With HSE06, we obtain for Be on Ga's site next to S on N's site in wurtzite GaN (P63mc) a binding energy (energy cost of separating the pair) for p-type limit, E<sub>F</sub> = E<sub>v</sub> of 0.80 eV, a binding energy (energy cost of separating the pair) for E<sub>F</sub> = E<sub>v</sub> + E<sub>g</sub>/2 of 1.21 eV, a binding energy (energy cost of separating the pair) for n-type limit, E<sub>F</sub> = E<sub>c</sub> of 1.21 eV and a binding energy (energy cost of separating the pair) for neutral defects of 4.00 eV.
With HSE06, we obtain for the (Be<sub>Al</sub> + Ca<sub>Al</sub>) complex in wurtzite aluminum nitride (P6<sub>3</sub>mc) (remark: the host may rearrange around Be_Al–Ca_Al(+1)) a binding energy (energy cost of separating the pair) for Be<sub>Al</sub><sup>×</sup> + Ca<sub>Al</sub><sup>•</sup> ⇌ (Be<sub>Al</sub>–Ca<sub>Al</sub>)<sup>•</sup> of 0.93 eV.
Calculations on the (O<sub>i</sub> + O<sub>i</sub>) complex in β-silicon nitride (P6<sub>3</sub>/m) with PBE0 (remark: O_i–O_i can rearrange into a lower defect; the host may rearrange around O_i(-2)) yield a binding energy (energy cost of separating the pair) for O<sub>i</sub>′′ + O<sub>i</sub><sup>×</sup> ⇌ (O<sub>i</sub>–O<sub>i</sub>)′′ of 1.74 eV.
Calculations on the (F<sub>O</sub> + Vac<sub>Hf</sub>) complex in ferroelectric orthorhombic hafnium oxide with HSE06 (remark: the host may rearrange around F_O–v_Hf(0); F_O–v_Hf can rearrange into a lower defect; v_Hf(0) can rearrange into a lower defect; the host may rearrange around v_Hf(0); v_Hf can rearrange into a lower defect) yield a binding energy (energy cost of separating the pair) for neutral defects of 5.08 eV.